First-principles data

the reaction Al(CH3CH(CH2)CH3)2(EtCp)* → Al(CH3CH(CH2)CH3)(EtCp)* + CH3CH(CH2)CH3* on Al/Co-terminated CoAl(110) by harmonic transition-state theory on optB88-vdW//rev-vdW-DF2 (remark: the same calculation in rev-vdW-DF2 missed its lab check on barriers; the program warned about an electronic state) => log10 of the forward rate constant in s⁻¹ at 200 °C 9.2, log10 of the forward rate constant in s⁻¹ at 300 °C 9.8, log10 of the forward rate constant in s⁻¹ at 400 °C 10.2, lg(k_rev/s⁻¹) at 300 °C, site-normalised, unit coverages 5.4, log10 of the reaction probability per gas-surface collision at 300 °C 0.0
the reaction COH* → OH* + C* on N/Ti-terminated TiN(100) by harmonic transition-state theory on rev-vdW-DF2 (remark: this method missed its lab check on barriers) => log10 of the forward rate constant in s⁻¹ at 200 °C 9.7, log10 of the forward rate constant in s⁻¹ at 300 °C 10.2, log10 of the forward rate constant in s⁻¹ at 400 °C 10.6, lg(k_rev/s⁻¹) at 300 °C, site-normalised, unit coverages 3.2
reaction MoH(Cp)* → Mo(Cp)* + H* on Mo/N-terminated β-Mo2N(001) by harmonic transition-state theory on RPBE//rev-vdW-DF2 => log10 of the forward rate constant in s⁻¹ at 200 °C 10.2, log10 of the forward rate constant in s⁻¹ at 300 °C 10.8, log10 of the forward rate constant in s⁻¹ at 400 °C 11.3, lg(k_rev/s⁻¹) at 300 °C, site-normalised, unit coverages 10.6
elementary step cyclo[C(O)CCHCHCHCHCHCH]* + O* -> cyclo[C(O)CCCHCHCHCHCH]* + OH* on the Cu(111) surface by harmonic transition-state theory on RPBE//rev-vdW-DF2 => base-10 logarithm of the per-site forward rate constant in s⁻¹ at 200 °C and unit coverages 3.4, base-10 logarithm of the per-site forward rate constant in s⁻¹ at 300 °C and unit coverages 5.3, base-10 logarithm of the per-site forward rate constant in s⁻¹ at 400 °C and unit coverages 6.6, lg(k_rev/s⁻¹) at 300 °C, site-normalised, unit coverages 3.9
scission of chemisorbed SiF2 into adsorbed SiF and adsorbed F on CsCl-type RuSi(110) with Ru/Si termination by harmonic transition-state theory on RPBE//rev-vdW-DF2 (remark: no saddle, and the path may rise further) => log10 of the forward rate constant in s⁻¹ at 200 °C 3.2, log10 of the forward rate constant in s⁻¹ at 300 °C 4.8, log10 of the forward rate constant in s⁻¹ at 400 °C 6.0, lg(k_rev/s⁻¹) at 300 °C, site-normalised, unit coverages 11.1, log10 of the reaction probability per gas-surface collision at 300 °C 0.0
elementary step SiHN(CH3)2* → SiN(CH3)2* + H* on the Ni-terminated (100) surface of δ-Ni2Si (axes b < a < c) by harmonic transition-state theory on r2SCAN+rVV10//rev-vdW-DF2 (remark: the same calculation in rev-vdW-DF2 missed its lab check on barriers) => log10 of the forward rate constant in s⁻¹ at 200 °C 10.4, log10 of the forward rate constant in s⁻¹ at 300 °C 11.0, log10 of the forward rate constant in s⁻¹ at 400 °C 11.4, lg(k_rev/s⁻¹) at 300 °C, site-normalised, unit coverages 12.8
hfac* + N2H4* → Hhfac* + NH2NH* on Ir(211), Hhfac: hexafluoroacetylacetone (enol), hfac: hexafluoroacetylacetonate by harmonic transition-state theory on optB88-vdW//rev-vdW-DF2 (remark: the same calculation in rev-vdW-DF2 missed its lab check on barriers) => base-10 logarithm of the per-site forward rate constant in s⁻¹ at 200 °C and unit coverages 8.0, base-10 logarithm of the per-site forward rate constant in s⁻¹ at 300 °C and unit coverages 8.8, base-10 logarithm of the per-site forward rate constant in s⁻¹ at 400 °C and unit coverages 9.3, lg(k_rev/s⁻¹) at 300 °C, site-normalised, unit coverages 9.0
reaction H2* → 2 H* on Al/Sc-terminated Al3Sc(111) precovered with 13.8 N per nm², lateral cell area: 1.16 nm² by harmonic transition-state theory on optB88-vdW//rev-vdW-DF2 (remark: the same calculation in rev-vdW-DF2 missed its lab check on clean surfaces' barriers; the surface itself rearranges; the layer rearranges into a lower form than its reference; counts from the reactant's rearranged layer; the layer is metastable) => log10 of the forward rate constant in s⁻¹ at 200 °C 2.2, log10 of the forward rate constant in s⁻¹ at 300 °C 3.5, log10 of the forward rate constant in s⁻¹ at 400 °C 4.5, lg(k_rev/s⁻¹) at 300 °C, site-normalised, unit coverages -6.8
reaction Ta((CH3)3CN)(CH3NCH2)(N(CH3)2)2* → Ta((CH3)3CN)(N(CH3)2)2* + CH3NCH2* on Al-terminated Al3Ta(110) by harmonic transition-state theory on r2SCAN+rVV10//rev-vdW-DF2 (remark: the same calculation in rev-vdW-DF2 missed its lab check on barriers; the saddle has no imaginary mode on a rigid slab) => log10 of the forward rate constant in s⁻¹ at 200 °C 0.8, log10 of the forward rate constant in s⁻¹ at 300 °C 3.2, log10 of the forward rate constant in s⁻¹ at 400 °C 4.8, lg(k_rev/s⁻¹) at 300 °C, site-normalised, unit coverages 4.4
CO2* → CO* + O* on W(110) by harmonic transition-state theory on optB88-vdW//rev-vdW-DF2 (remark: the same calculation in rev-vdW-DF2 missed its lab check on barriers) => log10 of the forward rate constant in s⁻¹ at 200 °C 11.9, log10 of the forward rate constant in s⁻¹ at 300 °C 12.2, log10 of the forward rate constant in s⁻¹ at 400 °C 12.3, lg(k_rev/s⁻¹) at 300 °C, site-normalised, unit coverages -2.1, log10 of the reaction probability per gas-surface collision at 300 °C 0.0
formation of cyclo[CCH(O)CHCHCHCH]* and H* from cyclo[CH(O)CHCHCHCHCH]* on the Mo(111) facet by harmonic transition-state theory on r2SCAN+rVV10//rev-vdW-DF2 (remark: the same calculation in rev-vdW-DF2 missed its lab check on barriers) => log10 of the forward rate constant in s⁻¹ at 200 °C 6.7, log10 of the forward rate constant in s⁻¹ at 300 °C 7.9, log10 of the forward rate constant in s⁻¹ at 400 °C 8.7, lg(k_rev/s⁻¹) at 300 °C, site-normalised, unit coverages 4.0
reaction Ru(cymene)(chd)* + O* → Ru(cyclo[C(C(CH3)2)CHCHC(CH3)CHCH])(chd)* + OH* on Ru(10-11), chd: 1,3-cyclohexadiene, cymene: p-cymene by harmonic transition-state theory on RPBE//rev-vdW-DF2 => base-10 logarithm of the per-site forward rate constant in s⁻¹ at 200 °C and unit coverages -2.9, base-10 logarithm of the per-site forward rate constant in s⁻¹ at 300 °C and unit coverages -0.2, base-10 logarithm of the per-site forward rate constant in s⁻¹ at 400 °C and unit coverages 1.7, lg(k_rev/s⁻¹) at 300 °C, site-normalised, unit coverages -10.3